Computed values

crystal; symmetry; case; functional; remark; result
initially bare Ag(111), after adsorbing 3.5 O per nm²; -; reaction H2O(g) → O(surface) + H2(g), 0.86 nm² cell; r²SCAN+rVV10; this method missed its lab check; cumulative average reaction energy up to this coverage, starting from zero 1.88 eV
monoclinic HfO2; P21/c; La on Hf's site next to S on O's site, charge 0, spin 1/2, on the O site with 3 Hf at a mean 2.08 Å, about C1 symmetry, nucleus: Hf with 7 O at 2.05 to 2.26 Å and 1 S at 2.74 Å, 2.74 Å from the atom with the most spin; r²SCAN on HSE06 geometries; this charge is never the stable one; ∫(ρ↑ − ρ↓) dV over the atom's Voronoi cell -0.006 electrons
gas-phase proton-transfer reaction SnCl3F + HF → SnCl2F2 + HCl; -; -; CCSD(T)//ωB97X-D3(BJ); -; heat of reaction ΔH at 298 K 32.6 kJ/mol
antipolar orthorhombic Pbca Hf0.75Zr0.25O2 with a strontium cation fraction of 3.12% and a compensating oxygen-vacancy concentration of 1.56% of O sites; -; stress-free, one quasi-random Hf23Zr8SrO63 cell; r²SCAN+rVV10; not checked against measurements; theoretical energy band gap (counting any defect levels) 4.6 eV
amorphous In-Ga-Zn oxide (In:Ga:Zn = 3:1:2); -; "Ga atom (bonded to 4 O; 3.53 Å from the defect) at an O vacancy holding one H (charge -1; as H on metal; the missing O was bonded to 1 In and 2 Zn; nearest metals Zn at 1.8 Å, Zn at 2.0 Å, In at 2.1 Å, In at 3.3 Å and Ga at 3.4 Å)"; r²SCAN; "not checked against measurements; a learned potential made the glass; it may ionize in a larger cell; metals trap two of the electrons, and in HSE06 such forms are almost never as stable as charge +1; without the cell's charged background, about 0.2 eV higher per unit of positive charge; with the core hole its sign may differ"; "Ga 1s XPS binding energy shift (initial-state approximation) referenced to the mean of all Ga sites in the defect-free film 0.35 eV; initial-state Ga 1s core-level binding energy shift relative to the same atom in the defect-free structure -0.06 eV"
(0001)-oriented wurtzite Al0.67Sc0.33N between shorted (110)-oriented molybdenum electrodes; -; 8 cation planes thick, ordered alloy with zigzag chains of the rarer cation, bcc Mo strained to fit the film, abrupt single-domain model, polarized from bottom to top, with one N moved from the film's outermost layer into the electrode at the top interface, one per 83 Å², neutral cell; r²SCAN+rVV10; not checked against measurements; "nearest Sc-to-vacancy distance (relaxed) 2.33 angstrom; nearest Al-to-vacancy distance (relaxed) 2.01 angstrom; relaxed nearest-neighbour distance from the displaced N to Mo 2.02 angstrom"
sapphire (Al2O3); -; technetium atom occupying an aluminum lattice site, net spin 3 μB at charge +1 and 2 μB at charge 0; r²SCAN; "from an extrapolated curve; such barriers missed their lab check, and real ones can be far lower"; classical activation energy for electron capture at charge +1, from the CC diagram 1.88 eV
low-density a-InGaZnO4 (ρ = 4.75 g/cm³); -; "Zn atom (bonded to 4 O; 2.04 Å from the defect) at an O vacancy with one H 4.1 Å away (charge +1; as H on metal; the missing O was bonded to 2 Ga and 1 Zn; the metals nearest to the vacant site are Zn at 2.0 Å, Ga at 2.5 Å, Ga at 3.3 Å, In at 3.6 Å and In at 3.7 Å)"; r²SCAN; "not checked against measurements; a learned potential made the glass; includes a lasting rearrangement of the glass; without the cell's charged background, about 0.2 eV higher per unit of positive charge; with the core hole its sign may differ"; "Zn 1s XPS binding energy shift (initial-state approximation) referenced to the mean of all Zn sites in the defect-free film 0.58 eV; initial-state Zn 1s core-level binding energy shift relative to the same atom in the defect-free structure 0.43 eV"
initially clean ZrN(100) after adsorption of 14.3 F atoms per nm²; -; reaction 1/2 F2(g) → F(surface), 0.84 nm² cell; rev-vdW-DF2//r²SCAN+rVV10; "not checked against measurements; a rebuilt layer, which a real surface needn't reach; the slab may be too thin"; "cumulative average reaction energy up to this coverage, starting from zero -4.38 eV; average ΔE of reaction over the coverage range from 9.5 per nm² to the present coverage -3.96 eV"
In-Ga-Zn oxide (amorphous, 1:3:2 metal atomic ratio); -; Zn atom (bonded to 5 O at 1.90 to 2.38 Å), defect-free, quenched sample 6; r²SCAN; "such values missed their lab check; a learned potential made the glass"; "⁶⁷Zn NMR quadrupolar coupling parameter C_Q -25.6 MHz; asymmetry parameter η of the electric field gradient tensor 0.49"
the gas-phase dissociation Ru(NH2)(hfac)(CO)2⁺ → Ru(NH2)(hfac)(CO) + CO⁺; -; hfac: hexafluoroacetylacetonato; ωB97M-V//ωB97X-D3(BJ); "not checked against measurements; a ground state's spin is unsure"; dissociation energy at 0 K 7.61 eV
m-phase HfO2 (P21/c) containing strontium at 3.12% and niobium at 6.25% of all cations; -; stress-free, one quasi-random Hf29Nb2SrO64 cell; r²SCAN; not checked against measurements; relative energy (polar Pca2_1 phase = 0) -53.9 meV per formula unit